First-principles data

[HSE] Ag2CuPS4 (space group I-42m): volume = 20.4 Å³/atom
[r²SCAN] Tb5ZrN6 (space group C2/m): volume = 14.3 Å³/atom
[r²SCAN] Mg2VRh4Al (space group Fd-3m): volume = 13.8 Å³/atom
[r²SCAN] Ti5Tc4Co2 (space group Cmcm): volume = 14.2 Å³/atom
[HSE] CuZn2AlS4 (space group P-42m): volume = 19.3 Å³/atom
[r2SCAN+rVV10] Ga2AsP (space group Pmc21): volume = 21.2 Å³/atom
[r2SCAN+rVV10] CsSiB2 (space group I4/mmm): volume = 21.0 Å³/atom
[r²SCAN] Li3LaSb2 (space group P-3m1): volume = 23.2 Å³/atom
[r2SCAN+rVV10] TlBi11O6F24 (space group P1): volume = 13.6 Å³/atom
[r²SCAN] NaYMnO4 (space group Pbcm): volume = 11.7 Å³/atom
[GGA-PBEsol] VNi12Si3 (space group Im-3m): volume = 10.5 Å³/atom
[r²SCAN] FeSn4 (space group P4/mmm): volume = 24.2 Å³/atom
[r²SCAN] CsYSc4Zr2N8 (space group P21/m): volume = 14.3 Å³/atom
[r2SCAN+U] PbMoO5 (space group C2/c): volume = 17.5 Å³/atom
[r²SCAN] HfNbC (space group P3m1): volume = 15.1 Å³/atom
[r²SCAN] LaAl3 (space group P63/mmc): volume = 21.1 Å³/atom
[r2SCAN+U] Mn3Si2O(PO4)6 (space group R-3): volume = 12.8 Å³/atom
[HSE] RaSc2O4 (space group P21): volume = 19.0 Å³/atom
[r²SCAN] BaZr2As (space group Cmcm): volume = 31.3 Å³/atom
[r²SCAN] Sr4As2Se (space group I-42d): volume = 30.1 Å³/atom
[r²SCAN] Mg11HgB18O39 (space group P3m1): volume = 9.2 Å³/atom
[HSE06+D3] ordered Ga0.5Al0.5Sb (space group R3m): volume = 27.9 Å³/atom
[HSEsol] Ag15Mg8InGe8Se32 (space group P2): volume = 25.3 Å³/atom
[r²SCAN] Sc2Al2C3 (space group R-3m): volume = 12.0 Å³/atom